Computed values

AlTe (Fm-3m), -1.5% uniaxial strain along [001] by DFT-HSE06 (remark: without LO-TO splitting) -> highest optical phonon frequency at Γ 172 cm-1
In3GaAl2Sb6 (P-4m2) by DFT-PBEsol -> lowest optical-branch frequency at the BZ center (negative for an imaginary mode) 33.06 cm-1, orientation-averaged phonon thermal conductivity at room temperature 10.93 W m-1 K-1, lattice thermal conductivity perpendicular to the c axis at room temperature 12.23 W m-1 K-1, lattice thermal conductivity parallel to c (300 K) 8.342 W m-1 K-1, κl,avg (300 K, no isotope scattering) 11.00 W m-1 K-1
Zn3Mg3Se5Te (P3m1) by r2SCAN+SOC -> effective mass of electrons 0.16 m0
HfZr2SiC4 (P3m1) by DFT-r2SCAN -> ΔHf -0.27 eV atom⁻¹